First-principles data

Calculations on Si-doped m-ZrO2 (P21/c), 12.5 cat% Si (σ = 0, single SQS configuration, Zr28Si4O64) with HSE06 (remark: not checked against measurements; the monoclinic phase is strongly distorted; a more distorted form of the stress-free monoclinic phase is lower) yield a shortest edge of the pseudocubic cell of 5.064 Å, a middle edge of the pseudocubic cell of 5.118 Å and a longest edge of the pseudocubic cell of 5.350 Å.